Computed values

[HSE06-D3(BJ)//r²SCAN+rVV10] GaF3(01-12) slab at its fivefold-coordinated site, ligand transfer F* + NbCl5 → Cl* + NbFCl4, which hands Cl to a top Ga atom (originally bonded to 5 F), simulation cell with a 2.01 nm² cross-section parallel to the surface (remark: r2SCAN+rVV10 missed its lab check on barriers; a lower path may exist; a more strongly bound state lies off this path; no saddle was found; the ligand ends on another atom): overall activation barrier including product desorption (maximum energy increase from any state to a subsequent one) = 1.22 eV
[HSE06-D3(BJ)//r²SCAN+rVV10] Si(100)-(2×1):Br with one Br on each dimer atom, etch step (*Si)2SiBr2 + Br(g) → (*Si)SiBr3 + *Si• (Br• breaking the Si-Si back bond; once the site has reacted with 1 Br2), simulation cell with a 1.18 nm² cross-section parallel to the surface (remark: this method missed its lab check on barriers; includes the strain of a crowded layer; its electronic state is in doubt; one ligand starts as a bridge to another atom; semilocal DFT tends to lower or remove radicals' barriers): Ea,overall (largest rise from any state to a later one) = 0.68 eV
[RPBE//r²SCAN+rVV10] hydroxylated rutile SnO2(110) with 4.7 terminal OH and 4.7 bridging OH per nm², reaction O-InCl2* + H2O → O-InCl(OH)* + HCl (co-reactant's ligand exchange; following O-H* + InCl3 → O-InCl2* + HCl; the grafted In is bonded to one O and one OH of the surface), cell cross-section 1.29 nm² parallel to the surface (remark: r2SCAN+rVV10 missed its lab check on barriers; other bonds change too; sensitive to the slab's thickness): effective energy barrier including the desorption step (largest climb from any state to any later state) = 1.11 eV
[r²SCAN+rVV10] bare ZrN(100) surface, etch step *Zr + *NH2 + HF(g) → *Zr-F + NH3(g) (HF turning NH2 into NH3; once the site has reacted with 2 HF), simulation cell with a 1.36 nm² cross-section parallel to the surface (remark: not checked against measurements; a better way to the gas may need less): overall activation barrier including product desorption (maximum energy increase from any state to a subsequent one) = 1.74 eV
[HSE06-D3(BJ)//r²SCAN+rVV10] fluorinated wurtzite ZnO (10-10) surface with an F coverage of 11.9 nm⁻², ligand transfer F* + SnCl2 → Cl* + SnFCl, which hands Cl to a top Zn atom (originally bonded to 4 F and 1 O), simulation cell with a 1.34 nm² cross-section parallel to the surface (remark: r2SCAN+rVV10 missed its lab check on barriers; a higher saddle may lie on the way; a lower path may exist; a more strongly bound state lies off this path; no saddle was found; the surface is metastable, as it has a lower form): overall activation barrier including product desorption (maximum energy increase from any state to a subsequent one) = 1.44 eV
[r²SCAN+rVV10 on rescaled rev-vdW-DF2 geometries] diffusion of subsurface O toward the Co/Si-terminated CoSi2(110) surface, O_sub → O_ads between lowest-energy sites, starting depth ≤ 2.15 Å, weakest-bound of 4 adatoms per cell (4.9 nm⁻²), the rest coadsorbed (remark: not checked against measurements; a whole plane shifted sideways, so it may depend on the slab's size): overall energy barrier without zero-point correction = 0.77 eV
[HSE06-D3(BJ)//r²SCAN+rVV10] F-terminated m-HfO2(-111) (18.3 F nm⁻²), ligand transfer F* + SnCl2 → Cl* + SnFCl, which hands Cl to a top Hf atom (originally bonded to 5 F and 3 O), simulation cell with a 1.31 nm² cross-section parallel to the surface (remark: r2SCAN+rVV10 missed its lab check on barriers; a lower path may exist; the barrier may be largely the molecule's release from another site; the product has a lower form; the products lie above the transition state; the saddle covers only part of the step; the starting site has a lower form; the surface is metastable, as it has a lower form): overall activation barrier including product desorption (maximum energy increase from any state to a subsequent one) = 3.53 eV
[HSE06-D3(BJ)//r²SCAN+rVV10] amorphous SiO2 bearing 2.1 trimethylsiloxy groups and 2.1 OH groups per nm², etch step (*O)3Si(OSi(CH3)3) + HF(g) + H2O(g) → (*O)2SiF(OSi(CH3)3) + *OH + H2O(g) (HF breaking the Si-O back bond, with H2O as the proton's relay), at the silicon atom originally bound to oxygen at 1.59, 1.61, 1.65 and 1.65 Å, with the 1.61 Å bond being cleaved, 1.45 nm² slab model (remark: r2SCAN+rVV10 missed its lab check on barriers; a better way to the gas may need less; one patch of a glass that a learned potential made; one site of one small amorphous model; the saddle covers only part of the step): overall Ea (max. rise from any state to a later one, incl. desorption) = 1.09 eV
[RPBE on rescaled rev-vdW-DF2 geometries] inward silicon diffusion at Al3Ti(110) (Al-terminated), Si at 1.4 at./nm², from its strongest binding site on the surface to its strongest within 2.15 Å below it (remark: not checked against measurements; metastable, as a structure with a displaced host atom lies lower; a lower minimum on the outer side makes the barrier from there higher; the saddle leads to a state with a displaced host atom): overall energy barrier without zero-point correction = 1.61 eV